Simulation summary

transition-state theory on r2SCAN+rVV10 (no better than guessing on published processes) predicts that the initial uptake of tricarbonyl(cycloheptatriene)molybdenum after the inhibitor ethanol (100 Pa; a full layer wherever it stays) on bare Mo(110) versus amorphous Si3N4 with 4.3 NH2 and 4.3 NH per nm² (precursor at 10 Pa) (remark: this method missed its lab check on sticking probabilities; first steps on ideal surfaces, not a film's selectivity; one patch of a glass that a learned potential made; the slab has a lower form; this approach missed its lab check on selectivity; uptake on Mo(110) is rough; uptake on Si3N4 is rough) has a log10 of the uptake rate on Mo(110) over that on Si3N4 (150 °C) of -6.7, a log10 of the uptake rate on Mo(110) over that on Si3N4 (250 °C) of -5.8 and a log10 of the uptake rate on Mo(110) over that on Si3N4 (350 °C) of -5.3.